Simulation summary

β-Pb3(PO4)2 [R-3m] was studied in r²SCAN + spin-orbit coupling, where its spin-splitting energy ΔE (VB) equals 0.00 meV, its spin-splitting parameter α of the valence band equals 0.00 eV Å, its conduction band spin-splitting energy equals 0.00 meV and its conduction band spin splitting parameter αc equals 0.00 eV Å. Within r²SCAN + spin-orbit coupling, triclinic C₂₆H₁₂N₄S₂ [P-1] is found to have a spin-splitting energy ΔE (VB) of 0.00 meV, a spin-splitting parameter α of the valence band of 0.00 eV Å, a conduction band spin-splitting energy of 0.00 meV and a conduction band spin splitting parameter αc of 0.00 eV Å. Within r²SCAN + spin-orbit coupling, trigonal TlInGeF₆ [P3m1] is found to have a spin-splitting energy ΔE (VB) of 1 meV and a conduction band spin-splitting energy of 330 meV. orthorhombic MgAlF₅·2H₂O [Imma] was studied in r²SCAN + spin-orbit coupling, where its spin-splitting energy ΔE (VB) equals 0.00 meV, its spin-splitting parameter α of the valence band equals 0.00 eV Å, its conduction band spin-splitting energy equals 0.00 meV and its conduction band spin splitting parameter αc equals 0.00 eV Å.